DFT results

Crystal  System  Method  Remark  Result
amorphous In-Ga oxide (In:Ga = 1:2)  O atom (bonded to 2 In and 2 Ga; to 1 In and 2 Ga without the defect; 3.46 Å from the defect) at interstitial H (charge -1; as a hydroxyl; nearest metals Ga at 2.4 Å, Ga at 2.4 Å, Ga at 2.5 Å, In at 2.6 Å and Ga at 3.1 Å)  DFT-r2SCAN  such values missed their lab check; a learned potential made the glass; metals trap two of the electrons, and in HSE06 such forms are almost never as stable as charge +1; includes a lasting rearrangement of the glass  ¹⁷O NMR quadrupolar coupling parameter C_Q 3.14 MHz; electric field gradient asymmetry parameter 0.59
amorphous mixed oxide of indium, gallium and zinc in the atomic proportions 1:4:1  O atom (bonded to 3 Ga; 3.55 Å from the defect) at an O vacancy holding two H (charge 0; as two H on metals; the missing O was bonded to 3 Ga and 1 Zn; nearest metals Ga at 1.7 Å, Ga at 2.0 Å, Ga at 2.4 Å, Zn at 2.7 Å and Ga at 3.5 Å)  LAK on r²SCAN geometries  such values missed their lab check; a learned potential made the glass  ¹⁷O NMR quadrupolar coupling parameter C_Q 5.35 MHz